First-principles data

At the DFT-HSE06 level, Ca1 Ga4 O8 Sr1 (space group Imm2) shows a magnetic moment of 0.00 μB per atom.